DFT results

TaB2F8 (C2/m) by HSE (remark: doubtful: a missing or small moment may come from starting with too little spin, or none) => mean density of states in a window of roughly ±0.4 eV centred on EF 0.254 states/eV per atom